Computed values

We ran HSE06 on the (10-10) surface of Ba3MnSb2O6 (space group P-3m1) (15.0 Å film) and found that its calculated bandgap is 0.00 eV.
When CuRuO4 (space group P2_1/c, monoclinic) is calculated with HSE06, the calculated bandgap is 0.00 eV.
We ran PBEsol on PbSr2BaO5 (space group P-42m, tetragonal) and found that its calculated bandgap is 0.48 eV.
We ran HSE12 on GaZn2Au (space group P4/mmm, tetragonal) and found that its calculated bandgap is 0.00 eV.
We ran WC on the (100) surface plane of InAg2Au3 (space group Pmmn, orthorhombic) (4.8 Å film) and found that its calculated bandgap is 0.00 eV.
We ran HISS on URhIn (space group P-62m) and found that its calculated bandgap is 0.00 eV.
When the (001) surface plane of AuZr8 (space group I4/mmm, tetragonal) (8.4 Å film) is calculated with HISS, the calculated bandgap is 0.00 eV.
We ran HSE06 on the (100) surface plane of InAg3Ca (space group I4mm, tetragonal) (4.1 Å film) and found that its calculated bandgap is 0.00 eV.
We ran HSE06 on the (10-10) surface plane of InSc2N (space group P6_3/mmc, hexagonal) (14.0 Å film) and found that its calculated bandgap is 0.00 eV.
We ran HSE06 on the (010) surface plane of Al2ZnPt3Zr3 (space group Amm2, orthorhombic) (6.1 Å film) and found that its calculated bandgap is 0.00 eV.
When Cu4SrBa3O6 (space group P1, triclinic) is calculated with HSE06, the calculated bandgap is 3.50 eV.
When a sheet of TaWS3Se (space group Pm) (3 layers) is calculated with HSE06+D3(BJ), the calculated bandgap is 0.00 eV.
When Cd8Se3STe4 (space group Pm, monoclinic) is calculated with HSE06, the calculated bandgap is 1.00 eV.
When the (001) surface of HfCoSi (space group Pnma) (3.5 Å film) is calculated with BEEF-vdW, the calculated bandgap is 0.00 eV.
When NiCuCa2Si4 (space group Imm2, orthorhombic) is calculated with LDA, the calculated bandgap is 0.00 eV.
In the lab, bulk TiCu3O4 (phase not stated) shows an optical gap of 2.15 eV (powder, Tauc plot with exponent 1/2, UV-Vis DRS Tauc plot). We ran HSE06 on the (010) surface of TiCu3O4 (space group Cm) (5.9 Å film) (remark: doubtful: the gap is so narrow that the bands may be crossed or inverted) and found that its calculated bandgap is 0.09 eV.
When the (110) surface plane of Ni3Te2Se4 (space group C2/m, monoclinic) (10.8 Å film) is calculated with SOGGA, the calculated bandgap is 0.00 eV.
When SnAlBaH (space group P3m1, trigonal) is calculated with HSE06, the calculated bandgap is 1.10 eV.
When the (101) surface plane of Ti2La3N6 (space group I4/mmm, tetragonal) (11.6 Å film) is calculated with OFR2, the calculated bandgap is 0.00 eV.
We ran PBEsol on InAgMgSeS2 (space group Cm, monoclinic) and found that its calculated bandgap is 0.45 eV.
When SbScO3 (space group R3m, rhombohedral) is calculated with PBEsol, the calculated bandgap is 3.25 eV.
We ran LDA on the (110) surface plane of Sn2CaS3 (space group I4/mmm, tetragonal) (11.4 Å film) and found that its calculated bandgap is 1.40 eV.
We ran r2SCAN on CdBaO2 (space group Pnma, orthorhombic) and found that its calculated bandgap is 1.43 eV.
We ran HSE06 on the (100) surface plane of ScSbTe (space group I4/mmm, tetragonal) (10.3 Å film) and found that its calculated bandgap is 0.00 eV.
When a sheet of CrSCl (space group P3m1) (2 layers) is calculated with HISS, the calculated bandgap is 2.85 eV.
We ran HSE06 on AlNaPo2 (space group I4/mcm, tetragonal) and found that its calculated bandgap is 1.35 eV.
When the (001) surface plane of La4GeSb (space group P2_1/m, monoclinic) (8.6 Å film) is calculated with PBEsol, the calculated bandgap is 0.00 eV.
We ran N12 on GaIn5P2Sb4 (space group Cm, monoclinic) and found that its calculated bandgap is 0.00 eV.
We ran HSE06+D3(BJ) on Pt3Se4Te2 (space group Cm, monoclinic) and found that its calculated bandgap is 0.00 eV.
When the (100) surface of IrCu (space group C2/m) (17.1 Å film) is calculated with PBEsol, the calculated bandgap is 0.00 eV.
When the (010) surface plane of Al2In3As4Sb (space group Imm2, orthorhombic) (4.3 Å film) is calculated with HSE06, the calculated bandgap is 1.74 eV.
When GaIn2ScN4 (space group Cm, monoclinic) is calculated with HSE06, the calculated bandgap is 2.12 eV.